First-principles data

compound	symmetry	case	theory	density of states within about 0.4 eV of the Fermi energy [states/eV per atom]
Zr2SbP	P63/mmc	Hf substituting for Zr, 1 in 16	DFT (PBEsol)	0.299
hafnium zirconium carbide Hf<sub>4</sub>Zr<sub>3</sub>C<sub>7</sub>	R-3m, no. 166	neutral Zr vacancy (site 1 of 2), 42-atom supercell	hybrid DFT (HSE06)	0.220
TaPd<sub>9</sub>Ga<sub>2</sub> intermetallic	P4/mmm, no. 123	neutral antisite Pd on the Ga sublattice, 48-atom supercell	DFT (PBEsol)	0.605
CaAg2Zn2	I4/mmm	neutral Ag vacancy, 25-atom cell	DFT (r2SCAN)	0.430